Calculated properties

As measured, YN (Fm-3m) has a formation enthalpy of -301 kJ/mol (298 K). At the r²SCAN level, B1 YN shows an energy of formation of -1.96 eV/atom. According to r²SCAN, antiperovskite Mn$_3$CuN(111) has a work function of 4.64 eV. At the r²SCAN level, Cu3TiTe4 [P-43m] shows a density of 5.98 g/cm³, an energy above competing phases of -4 meV/atom, a cohesive energy of 3.58 eV/atom and a states at Fermi level of 0.95 per eV per atom. According to HSE, hexagonal RaSn$_3$O$_4$ [P-62c] has a calculated band gap of 2.60 eV. According to a learned potential, Reuss's bound at 300 K, on a structure that the potential relaxed and DFT didn't, ScOs3B4 [Cmcm] has a Reuss bulk modulus at 300 K by a learned potential of 290.2 GPa. According to HSE06, with r2SCAN's spin-orbit correction, monoclinic ZrSeS [P2$_1$/m] (wavelength: 780, thickness: 2000, diameter: 20, bias: 3, gap: HSE06, bands: semilocal) has a calculated band gap in the photodiode of 1.20 eV. At the HSE level, orthorhombic ZrNbO$_4$F [P222$_1$] shows a volume of 13.2 Å³/atom. According to Boltzmann equation in r2SCAN, MnTaO4 [P-1] has a share of the lattice thermal conductivity that is tunnelling between modes at 300 K by the Boltzmann equation in r2SCAN of 4.47 % and a mean width of the phonons, as a share of their frequency, in r2SCAN at 300 K of 1.6 %. According to Boltzmann equation in r2SCAN, with Bi's mass set to 40, orthorhombic Bi$_2$Al$_4$O$_9$ [Pbam] (temperature: 300, mass of: Bi, mass: 40.0) has a mean lattice thermal conductivity at 300 K by the Boltzmann equation in r2SCAN, with one element's mass changed of 10.49 W/(m K), a lattice thermal conductivity in its best direction at 300 K by the Boltzmann equation in r2SCAN, with one element's mass changed of 12.21 W/(m K), a lattice thermal conductivity in its worst direction at 300 K by the Boltzmann equation in r2SCAN, with one element's mass changed of 8.45 W/(m K), a ratio of the best direction's lattice thermal conductivity to the worst's at 300 K by the Boltzmann equation in r2SCAN, with one element's mass changed of 1.44, a mean lattice thermal conductivity with one isotope of each element at 300 K by the Boltzmann equation in r2SCAN, with one element's mass changed of 10.54 W/(m K) and a mean width of the phonons, as a share of their frequency, at 300 K by the Boltzmann equation in r2SCAN, with one element's mass changed of 1.14 %. At the HSEsol level, monoclinic AgBi$_3$O$_6$ [P2/m] shows a calculated least direct gap of 1.70 eV, a calculated band gap with spin-orbit coupling of 1.50 eV, a density of 9.30 g/cm³ and an energy above competing phases of 75 meV/atom. According to HSEsol, of the electrons alone, at long wavelengths, rhombohedral K$_3$SbSe$_4$ [R3c] has a birefringence of 0.023 and a refractive index of 2.052. At the r2SCAN+U level, rhombohedral NiGeO$_3$ [R3c] shows a volume of 9.4 Å³/atom.